First-principles data

HgPb₂I₂Cl₂ [Cm, No. 8] | GGA-PBEsol | S-wave velocity of the polycrystalline material 0.955 km s⁻¹ | θ_D^el 95.29 K
Bi₃AlS₆ [R3m, No. 160] | HSE06+D3(BJ) | theoretical energy band gap 1.6 eV